Within r2SCAN+rVV10//rev-vdW-DF2, HCO adsorbed on the (10-15) surface of ruthenium precovered with 1.2 dmpd per nm² (1.69 nm² cell, dmpd: 2,4-dimethylpentadienyl) (remark: the same calculation in rev-vdW-DF2 missed its lab check on clean surfaces; the clean surface's cell may differ in width) is found to have a ΔE_ads relative to the clean surface (positive = weaker adsorption) of -0.03 eV.